ordered Hf0.5Zr0.5S2, 2D sheet, +3% biaxial strain in its plane by r²SCAN (remark: doubtful) => electron band mass 0.65 m_0
Hf3S4Se2 (space group P-3m1, No. 164), +1% biaxial strain in the (0001) plane by HSE06@PBE => theoretical E_gap 1.47 eV
RuCoSi4 (space group P4/mmm, No. 123) by SCAN (remark: doubtful: it includes the strain energy of another functional's geometry) => formation energy from the elements -0.34 eV per atom
Pb2ZrHfO6 (space group R3m, No. 160) by revPBE => theoretical E_gap 3.10 eV
PbAl2ZrO6 (space group P4/mmm, No. 123) by SevenNet-0 (machine-learned potential) => atomic volume 10.5 Å³/atom
YLuAl2O6 (space group P-3m1, No. 164) by PBE => harmonic average of the effective mass of holes over crystal directions 1.196 m_0
Si5Ge7 (space group Cm, No. 8) by PET-OMAD-S (machine-learned potential) => atomic volume 21.5 Å³/atom
Na2Sr2CS (space group P-6, No. 174) by SevenNet-l3i5+D3(BJ) (machine-learned potential) => shear modulus (VRH average) 25.97 GPa, Young's modulus E in the Hill approximation 65.57 GPa, elastic stiffness c11 82.29 GPa, elastic stiffness c12 31.07 GPa, elastic stiffness c13 30.04 GPa, elastic stiffness c33 68.74 GPa
Ni2Cu3 (space group I4/mmm, No. 139), +2% uniaxial strain along [110] by r²SCAN (remark: doubtful) => DOS near EF (about ±0.2 eV) 0.718 states/eV per atom
ordered Sc0.5Al0.5N (space group P-3m1, No. 164) by PBEsol (remark: without LO-TO splitting) => highest-frequency Γ mode without LO–TO splitting 748 cm⁻¹
CaCuOTe (space group Pmmm, No. 47) by MACE-MPA-0 (machine-learned potential) => formation energy from the elements -0.79 eV per atom
TaV4Si3 (space group I4/mcm, No. 140) by r²SCAN => theoretical E_gap 0.00 eV